gray selenium, (10-10) face, outermost layer Se, subsurface Se and Se; r2SCAN+rVV10; direction-averaged surface stress (tensile positive) 0.3 N/m
sodium arsenide (Na3As) (P63/mmc, No. 194), (10-10) face, outermost layer half a plane of Na, subsurface Na2As; DFT-r2SCAN; direction-averaged surface stress (tensile positive) 0.6 N/m